Computed values

Formula  Symmetry  Case  Theory  Remark  Result
tetragonal HfSiO$_{4}$ (hafnium silicate)  I4$_{1}$/amd, tetragonal  silicon–vacancy complex (SiHf–VHf), charge -4, C2 symmetry, atom: the defect's Si, with 4 O as neighbours  DFT-r2SCAN  -  single-atom (Einstein) wavenumber (stiffest axis, with all other atoms held) 762 cm-1; single-atom (Einstein) wavenumber (middle axis, with all other atoms held) 652 cm-1; single-atom (Einstein) wavenumber (softest axis, with all other atoms held) 555 cm-1
AlH2Cl adsorbed on Al/Cu-terminated θ-CuAl2(101)  -  -  detailed balance with unit sticking on r2SCAN+rVV10//rev-vdW-DF2  the same calculation in rev-vdW-DF2 missed its lab check on binding energies  log10 of the desorption rate constant in s⁻¹ (200 °C) -0.9; log10 of the desorption rate constant in s⁻¹ (300 °C) 2.1; log10 of the desorption rate constant in s⁻¹ (400 °C) 4.2
Al at the [1-10]-tilt Σ3 (112) coherent twin boundary in body-centered cubic W  -  dopant on W site, 2.71 dopant atoms/nm²  LAK + Landauer transport  the same calculation in r2SCAN missed its lab check on pure metals' clean boundaries; may not be converged  specific resistance added to the clean boundary's 0.71 fΩ m²; specific resistance 1.82 fΩ m²; mean electron reflection probability 57.1 %; Landauer conductance per area 0.3142 ×10¹⁵ S/m²
N$_{2}$H$_{4}$ adsorbed on low-cristobalite SiO$_{2}$(101) with a surface F density of 4.9 nm⁻²  -  non-dissociative adsorption, θ = 0.61 nm⁻²  r2SCAN+rVV10  -  net Bader charge on the adsorbate 0.07 e; vacuum level shift on adsorption -0.94 eV